Calculated properties

CoPd$_{4}$Y$_{5}$ (P4/mmm, tetragonal)
functional: DFT (r2SCAN)
magnetic moment per atom: 0.08 Bohr magnetons per atom